First-principles data

* SrEu2Ti2O7 (space group #139), Eu-151 Mossbauer data: r²SCAN isomer shift against EuF3 (Eu) -10.0 mm/s, quadrupole coupling (Eu) -18.58 mm/s, field gradient Vzz (Eu) -14.8 ×10²¹ V/m², field gradient's asymmetry (Eu) 0.02
* Li3AgCl4 (space group #31): r²SCAN electron mass (along a) 0.50 m_e, electron mass (along c) 0.51 m_e, electron mass (along b) 0.56 m_e
* Mn3Ti3Te2O16 (space group #8): r2SCAN+U energy above hull 110 meV/atom, density 4.69 g/cm³, formation energy with spin-orbit coupling -2.133 eV/atom
* YCo2GeN (space group #63): r²SCAN mean Bader charge (Y) 1.85 e, mean Bader charge (Co) 0.06 e, mean Bader charge (Ge) -0.39 e, mean Bader charge (N) -1.58 e
* Hf3Zr2Rh2 (space group #12): r²SCAN reflectance (450 nm) 51 %, reflectance (550 nm) 54 %, reflectance (633 nm) 55 %, reflectance (650 nm) 55 %
* Ac2ZrN2S2 (space group #139): r²SCAN nearest neighbours (Zr–N) 2.17 Å, nearest neighbours (Zr–S) 2.66 Å, nearest neighbours (Ac–N) 2.84 Å
* Pt5Cu6Au (space group Cmmm): r²SCAN mean Bader basin volume (Pt) 17.1 Å³, mean Bader basin volume (Cu) 10.2 Å³, mean Bader basin volume (Au) 17.0 Å³
* Sr3Ga2S6 (space group #15): r²SCAN electron effective mass 0.85 m_e
* SrAg2Zn4 (space group #139): r²SCAN plasma frequency 5.23 eV, rms Fermi velocity 8.10 ×10⁵ m/s, resistivity times mean free path 15.2 ×10⁻¹⁶ Ω m², lowest plasma frequency 5.20 eV, highest plasma frequency 5.29 eV, resistivity times mean free path along best axis 15.1 ×10⁻¹⁶ Ω m²
* YRhBi2 (space group #129): HSE06 sizes of the largest moments within atomic spheres (Rh) 0.59 μB
* CrPt9Sb2 (space group #123): r²SCAN field gradient Vzz (Cr) -3.53 ×10²¹ V/m², field gradient's asymmetry (Cr) 0.00, quadrupole coupling size (Cr) 12.8 MHz, highest NQR line (Cr) 6.41 MHz, field gradient Vzz (Sb) 1.39 ×10²¹ V/m², field gradient's asymmetry (Sb) 0.00
* Co6O5F7 (space group #1): r2SCAN+U effective density of valence states at 300 K 3.4e+20 per cm³, distance to the next valence band of its spin 0.13 eV, distance to the valence top of the other spin 0.02 eV